Task: estimate the ωB97M-V/SMD//B3LYP-D4 result for the fifth transition state in the aqueous cleavage of the Zr-O bond of Zr(OH)2F-OZr(OH)3 (a cluster model of ZrO2) by H2O2 (keeping its O-O bond) (3 further explicit waters, etchant at 1 mol/L, a path on which the metal first binds the new group; at this point: Zr-O breaks).
Answer: Wiberg bond order (WBO) of the zirconium–oxygen bond to the leaving group 0.05, intrinsic atomic orbital (IAO) charge on the Zr center 1.78 e and leaving-oxygen IAO charge -0.82 e